Simulation summary

Crystal; Space group; Functional; Remark; ΔE_mix vs. P4/mbm Hf₂CrSi₂ and P4/mbm Ti₂CrSi₂ [meV atom⁻¹]
HfTi3Cr2Si4; Amm2; DFT-PBEsol; doubtful: the cell and its end members may not have kept one structure; 10.62
HfTiCrSi₂; Cmmm; DFT (r2SCAN); doubtful: the cell and its end members may not have kept one structure; 10.43